formula; system; method; remark; result
amorphous InGaZnO4 (cooled at 270 K/ps); "O atom (bonded to 2 In and 2 Ga; 2.46 Å from the defect) at an O vacancy holding two H (charge 0; as two H on metals; the missing O was bonded to 2 In and 1 Ga; nearest metals Ga at 1.8 Å, In at 2.3 Å, Zn at 2.8 Å, In at 2.9 Å and Zn at 3.5 Å)"; r2SCAN; "such values missed their lab check; a learned potential made the glass; includes a lasting rearrangement of the glass"; "¹⁷O quadrupolar coupling constant C_Q 3.76 MHz; asymmetry parameter of the nuclear quadrupole interaction 0.49"
uncovered (0001) face of cobalt; "surface Co atom (bonded to 9 Co, and to 2 C and Co of the adsorbate; 0.3 Å above the adsorbate-free surface's top heavy atom) beside reacted CoCp2 (split into C10H8Co (on Co) and 2 × H (on Co)), adsorbed at a surface density of 1.19 × 10¹⁴ per cm²"; r²SCAN ΔSCF on r²SCAN+rVV10 geometries; "its lab check passed, but had no case like this; its calibration, in a metal, may not carry over; other products may be lower; about the mean of a spin-split line"; Co 2p3/2 binding energy (referenced to the Fermi level, calibrated to one measured line) 778.22 eV
Cr(CO)6 adsorbed on Si(100)-(2×1), with one OH and one H on each dimer, and every OH on the same side of the row; coverage 0.85 per nm², intact; RPBE-D3//r²SCAN+rVV10; "not checked against measurements; the clean slab may have lower forms"; binding energy to the surface (negative if bound) -0.45 eV
α-cristobalite SiO2(101) with 4.9 single silanols per nm²; "band of the symmetric Si-O stretch of O bonded to C and Si (mixed with the skeletal bend at Si bonded to C and three O; the higher in wavenumber of 2 such; one mode per cell) at the reacting site after the step O-H* + SiPh(OMe)3 → O-SiPh(OMe)2* + MeOH, 1.6 nm² cell"; rev-vdW-DF2; "such values missed their lab check in r2SCAN+rVV10; the product may have lower forms"; wave number (harmonic) 757 1/cm
monoclinic HfO2; hydrogen–hydrogen defect pair (H_{i}–H_{i}), total spin moment of 0 μB in the 0 charge state and 1 μB in the -1 charge state; HISS + one-dimensional multiphonon theory with HSE06 coupling; "one charge is never the lowest (negative U); one vibration describes it poorly; from an extrapolated curve; such values missed their lab check badly, and real capture can be far faster"; electron capture cross-section σ_n at 300 K via direct multiphonon emission, defect charge q = 0 before capture 3.9e-21 cm²
Si–O bond cleavage in Si(OH)3-OSiH3 (a cluster model of SiO2) by aqueous F⁻ in the presence of NH4⁺; 1 M pre-complexed etchant, +3 explicit H2O, associative route; ωB97M-V/SMD//B3LYP-D4; this method missed its lab check; "ΔE_el(separated reactants → reactant complex) -61.3 kJ mol⁻¹; electronic energy of the first transition state (Si-F bond formation) relative to the separated reactants -36.9 kJ mol⁻¹; ΔE_elec of the intermediate (adduct) vs. separated reactants -60.8 kJ mol⁻¹; ΔE(TS2, Si–O cleavage) relative to separated reactants -13.3 kJ mol⁻¹; product complex (PC) electronic energy relative to infinitely separated reactants -37.2 kJ mol⁻¹"
Mo-doped Ru(0001) with 0.25 ML Mo substituted in the surface layer; -; r²SCAN+rVV10; the added element's arrangement is assumed; E_vac − E_F 5.12 eV
perfect crystal of bcc Mo; uniaxial tensile strain perpendicular to (114) at 0 K, no Poisson contraction or shear, minimal cell precluding slip, positive in tension; RPBE; -; "normal stress σ at a strain of 18% 36.5 GPa; normal stress σ at a strain of 21% 37.1 GPa; normal stress σ at a strain of 24% 37.2 GPa; normal stress σ at a strain of 24.75% 37.2 GPa; normal stress σ at a strain of 25.5% 37.2 GPa; normal stress σ at a strain of 27% 37.2 GPa"